Q: What does rev-vdW-DF2 give for AlHF(ads) → AlF(ads) + H(ads) on Al-terminated Al3Ta(110) (remark: the saddle has no imaginary mode on a rigid slab)?
A: The Al-H bond length in the transition state (breaking bond) is 2.45 Å, the net Bader charge of the adsorbate at the transition state is -0.72 e and the ZPE correction to E_a,fwd is -0.05 eV.

Task: estimate the rev-vdW-DF2 result for the reaction AlH3(N(CH3)3)* → AlH2(N(CH3)3)* + H* on Al-terminated θ-CuAl2(001) precovered with 1.1 dmap per nm² (1.83 nm² cell, dmap: 1-dimethylamino-2-propoxide) (remark: the surface itself rearranges).
Answer: Al-H bond length in the transition state (breaking bond) 3.86 Å, imaginary frequency of the transition state (magnitude, rigid slab) 281 1/cm, net Bader charge of the adsorbate at the transition state -1.13 e and ZPE correction to E_a,fwd -0.09 eV